Simulation summary

Q: What does PBEsol ΔSCF on r2SCAN+rVV10 geometries give for a Hf atom (bonded to 4 Cl, and to 2 O of the surface) of intact adsorbed HfCl4 on amorphous HfO$_2$ with 6.7 OH groups/nm² (0.84 nm⁻² coverage) (remark: its lab check passed, but had no case like this; one small patch, and a learned potential made the glass; less sure for a transition metal in a compound)?
A: The binding energy offset of the hafnium 4f7/2 photoemission peak from the substrate's own peak is 1.12 eV.

Q: What does r2SCAN ΔSCF on r2SCAN+rVV10 geometries give for a Hf atom (in C9H16HfN2; bonded to 2 N and 5 C, and to O of the surface) of the adsorbed product of the step O-Hf(C5H5)(NMe2)2* + H → O-Hf(C5H5)(NMe2)(NMeCH2)* + H2 (earlier: HfCp(NMe2)3 binds at O-H and loses NMe2 as HNMe2) on (101)-oriented α-cristobalite SiO$_2$ with a single-silanol surface concentration of 4.9 × 10¹⁴ cm⁻² (0.61 nm⁻² coverage) (remark: not checked against measurements; the product may have lower forms; less sure for a transition metal in a compound)?
A: The shift in Hf 4f7/2 binding energy from that of Hf bound to 3 N and 5 C in tris(dimethylamido)cyclopentadienylhafnium vapour is 0.73 eV, the initial-state part of the Hf 4f7/2 shift (relative to Hf bonded to 3 N and 5 C in gaseous HfCp(NMe2)3) is 1.34 eV and the final-state (screening) part of the Hf 4f7/2 shift (relative to Hf bonded to 3 N and 5 C in gaseous HfCp(NMe2)3) is -0.61 eV.

Task: estimate the r2SCAN ΔSCF on r2SCAN+rVV10 geometries result for a Hf atom (bonded to 4 O, and to O of the surface) of intact adsorbed Hf(OMe)4 on TiN(111), with a full layer of O in the places of the next N, and H on one O in three (coverage 1.08 per nm²) (remark: not checked against measurements; an idealized termination; the hole is probably overscreened in this small cell; less sure for a transition metal in a compound).
Answer: core-level Hf 4f7/2 binding-energy shift (relative to Hf bonded to 4 O in gaseous Hf(OMe)4, after adding the adsorbate-free surface's work function) -1.04 eV and final-state (screening) part of the Hf 4f7/2 shift (relative to Hf bonded to 4 O in gaseous Hf(OMe)4, after adding the adsorbate-free surface's work function) -1.96 eV

Q: What does HSE06 ΔSCF on r2SCAN+rVV10 geometries give for a Hf atom (bonded to 4 I, and to 2 Si of the surface) of intact adsorbed HfI4 on bare Si(100), with buckled dimers (p(2×2)) (coverage 0.85 per nm²) (remark: not checked against measurements; less sure, as electrons probably drifted into a level that the hole pulls down; less sure for a transition metal in a compound)?
A: The Hf 4f7/2 CLS relative to Hf coordinated to 4 I in an isolated HfI$_4$ molecule is -2.40 eV.

Q: What does PBEsol ΔSCF on r2SCAN+rVV10 geometries give for a Hf atom (bonded to 3 N and 5 C, and to O of the surface) of intact adsorbed HfCp(NMe2)3 on amorphous InGaZnO$_4$ with 6.9 OH groups/nm² (0.86 nm⁻² coverage) (remark: not checked against measurements; one small patch, and a learned potential made the glass; the surface is metastable, as it has a lower form; less sure for a transition metal in a compound)?
A: The shift in Hf 4f7/2 binding energy from that of Hf bound to 3 N and 5 C in tris(dimethylamido)cyclopentadienylhafnium vapour is 0.32 eV.

Q: What does RPBE ΔSCF on r2SCAN+rVV10 geometries give for a Hf atom (in Cl3Hf; bonded to 3 Cl, and to 2 O of the surface) of reacted HfCl4 (split into Cl3Hf (on Mo and O) and Cl (on Mo)) on Mo(110)-(2×1) with 0.5 ML of O in threefold hollow sites (0.89 nm⁻² coverage) (remark: not checked against measurements; other products may be lower; less sure for a transition metal in a compound)?
A: The hafnium 4f7/2 core-electron binding energy shift (ΔCEBE) from Hf bonded to 4 Cl in gaseous HfCl$_4$, after addition of the work function of the surface without adsorbate is -2.73 eV.

Task: estimate the r2SCAN ΔSCF on r2SCAN+rVV10 geometries result for a Hf atom (in Cl2H3HfN2; bonded to 2 N and 2 Cl, and to 4 N of the surface) of the adsorbed product of the step N-HfCl3* + N2H4 → N-HfCl2(NHNH2)* + HCl (earlier: HfCl4 binds at N-H and loses Cl as HCl) on (0001) surface of β-Si$_3$N$_4$ with NH$_2$ and NH coverages of 6.0 and 6.0 nm⁻² (0.67 nm⁻² coverage) (remark: not checked against measurements; the product may have lower forms; less sure for a transition metal in a compound).
Answer: Hf 4f7/2 CLS relative to Hf coordinated to 4 Cl in an isolated HfCl$_4$ molecule -4.27 eV, Hf 4f7/2 initial-state shift vs. Hf bound to 4 Cl in HfCl$_4$(g) -2.89 eV and Hf 4f7/2 BE shift due to final-state effects, referenced to Hf with 4 bonded Cl neighbors in HfCl$_4$ vapor -1.38 eV

Q: What does RPBE ΔSCF on r2SCAN+rVV10 geometries give for a Hf atom (bonded to 4 N, and to O and Ir of the surface) of intact adsorbed Hf(NMe2)4 on Ir(111), with a quarter layer of O in fcc hollows (2×2) (coverage 0.98 per nm²) (remark: not checked against measurements; less sure for a transition metal in a compound)?
A: The core-level Hf 4f7/2 binding-energy shift (relative to Hf bonded to 4 N in gaseous Hf(NMe2)4, after adding the adsorbate-free surface's work function) is 0.61 eV.

Q: What does PBEsol ΔSCF on r2SCAN+rVV10 geometries give for a Hf atom (in H2HfO2; bonded to 2 O, and to 3 O of the surface) of the adsorbed product of the step O-H* + O-Hf(OH)3* → (O)2Hf(OH)2* + H2O (earlier: HfCl4 binds at O-H and loses Cl as HCl, then H2O replaces the grafted group's Cl with OH, releasing HCl (three times)) on hydroxylated alpha-phase Al$_2$O$_3$ (0001) with 15.3 × 10¹⁴ bridging OH groups per cm² (0.73 nm⁻² coverage) (remark: not checked against measurements; the product may have lower forms; less sure for a transition metal in a compound)?
A: The Hf 4f7/2 CLS relative to Hf coordinated to 4 Cl in an isolated HfCl$_4$ molecule is -4.06 eV.